Computed values

| Crystal | System | Theory | Remark | Ru 3d5/2 binding energy (referenced to the Fermi level, calibrated to one measured line) [eV] | XPS chemical shift of Ru 3d5/2 from the substrate component [eV] |
|---|---|---|---|---|---|
| (2×2)-O/Ru(0001) (0.25 ML, hcp hollow) | surface Ru atom (bonded to O and 9 Ru, and to Si of the adsorbate; 1.1 Å below the adsorbate-free surface's top heavy atom) beside the adsorbed product of the step Si2Cl6 → SiCl3* + SiCl3* (SiCl3 = trichlorosilyl), at a coverage of 0.99/nm² | PBEsol ΔSCF on r2SCAN+rVV10 geometries | its lab check passed, but had no case like this; the product may have lower forms | 280.01 | 0.01 |